Simulation summary

- Mn5Co6Ru (Cmmm): r2SCAN meta-GGA product of resistivity and electron mean free path along the least favourable axis 14.7 ×10⁻¹⁶ Ω m², current spin polarization 63 %
- trigonal AlCoO$_{6}$Pa (#149): HSE06 hybrid DFT calculated direct gap E$_{g}$^dir 2.89 eV, calculated E$_{gap}$ with SO coupling 2.78 eV
- rhombohedral CaLi$_{4}$P$_{2}$ (#166): r2SCAN meta-GGA m$_{e}$* (DOS) 1.5 m₀, conduction band effective density of states N$_{c}$ at 300 K 4.6e+19 cm⁻³, spacing of the two lowest CBs 1.09 eV, effective mass (holes) 0.57 m₀, density of states effective mass of holes 1.2 m₀, VB effective density of states at 300 K 3.4e+19 cm⁻³
- hexagonal As$_{4}$Co$_{6}$Sc (#187): r2SCAN meta-GGA V/N 12.9 Å3/atom
- orthorhombic PrRhZn (#62): r2SCAN meta-GGA (remark: metallic, and in good metals electrons carry most of the heat) bulk/shear modulus ratio 3.07, longitudinal sound velocity 4.02 km s⁻¹, transverse speed of sound 1.91 km s⁻¹, v$_{m}$ 2.15 km s⁻¹, Debye temperature 235 K, minimum phonon thermal conductivity 0.59 W/m-K
- Ag8GeTe6 (Pmn21): r2SCAN+rVV10 avg. Bader charge (Ag) 0.17 e, avg. Bader charge (Ge) 0.47 e, avg. Bader charge (Te) -0.30 e
- orthorhombic Fe$_{4}$Ni$_{5}$ (#71): r2SCAN meta-GGA D(E$_{F}$) 0.68 per eV per atom
- tetragonal AlBaBi$_{2}$ (#129): r2SCAN+rVV10 Fermi-level density of states g(E$_{F}$) in the presence of SOC 0.40 per eV per atom
- hexagonal Ge$_{2}$Ni$_{4}$Zr$_{3}$ (#189): r2SCAN meta-GGA Zr-site V$_{zz}$ 1.96 ×10²¹ V/m², zirconium electric field gradient (EFG) asymmetry parameter 0.47, magnitude of the Zr quadrupole coupling constant 8.32 MHz, frequency of the uppermost Zr NQR line 2.40 MHz, Ge-site V$_{zz}$ -5.07 ×10²¹ V/m², germanium electric field gradient (EFG) asymmetry parameter 0.03
- monoclinic AgAl$_{2}$Sc$_{2}$ (#12): r2SCAN meta-GGA avg. Bader charge (Sc) 1.43 e, avg. Bader charge (Ag) -1.85 e, avg. Bader charge (Al) -0.50 e
- hexagonal Au$_{6}$Ge$_{3}$Sr$_{2}$ (#189): r2SCAN meta-GGA width of the hyperbolic frequency range 0.00 eV, avg. Im ε$_{inter}$ for λ from 800 to 2500 nm 34
- orthorhombic Ag$_{2}$BaIn$_{5}$ (#71): r2SCAN meta-GGA Ba-5d N(E$_{F}$) per eV per Ba atom 0.38, Ag-4d N(E$_{F}$) per eV per Ag atom 0.054, In-5s N(E$_{F}$) per eV per In atom 0.088, In-5p N(E$_{F}$) per eV per In atom 0.30
- monoclinic F$_{4}$HgRb (#15): r2SCAN meta-GGA ΔE to next VB (same spin) 0.00 eV
- trigonal CdCl$_{6}$IrNa (#163), recoil-free γ-ray resonance absorption by iridium-193: r2SCAN+rVV10 isomer shift at Ir nuclei with respect to a metallic Ir absorber -1.98 mm/s
- Tl2CuAuCl6 (I4/mmm): r2SCAN+rVV10 normalized first moment of the occupied Au 5d projected density of states about the VBM -4.28 eV, 3p-projected electron count per Cl site in the occupied bands 5.4, normalized first moment of the occupied Cl 3p projected density of states about the VBM -3.24 eV
- monoclinic CoPt$_{2}$Rh$_{6}$ (#12): r2SCAN meta-GGA D(E$_{F}$) 1.24 per eV per atom